Computed values

* Au3Ga (Pnma): DFT (LDA) (remark: doubtful: it includes the strain energy of another functional's geometry) formation energy -0.10 eV per atom